When Be2Si3CN4 (space group F222) is calculated with HSE, the volume is 8.7 Å³ per atom.
When CuHf2BTe2 (space group P3m1) is calculated with r²SCAN, the volume is 20.4 Å³ per atom.
When YPt4Zn (space group F-43m) is calculated with GGA-PBEsol, the shear modulus is 60 GPa and the Young's modulus is 163 GPa.
When the TaNbCu2Al2(011) surface (space group Amm2) is calculated with r²SCAN, the surface energy is 2.37 J/m².